Formula  Theory  Barrier height for holes going from FeGa3 to InAs [eV]  Barrier height for electrons going from InAs to FeGa3 [eV]
tetragonal iron trigallide (001) on a cubic indium arsenide (100) substrate  r2SCAN+rVV10 with HSE06 band edges  0.00494  0.635